Calculated properties

1. free pair of neutral rubidium atoms, pair energy minus the sum of the isolated-atom energies, lowest state found: scalar-relativistic ωB97M-V (remark: not checked against measurements) potential energy of interaction with the atoms 3.5 Å apart -0.411 eV
2. Cl + Ni system (two neutral atoms in free space), pair energy minus the sum of the isolated-atom energies, lowest state found: scalar-relativistic PBE0 (remark: not checked against measurements) potential energy of interaction with the atoms 0.5 Å apart 909.4 eV, potential energy of interaction with the atoms 0.6 Å apart 509.9 eV, potential energy of interaction with the atoms 0.7 Å apart 277.3 eV, potential energy of interaction with the atoms 0.8 Å apart 156.0 eV, potential energy of interaction with the atoms 0.9 Å apart 92.16 eV, potential energy of interaction with the atoms 1 Å apart 56.63 eV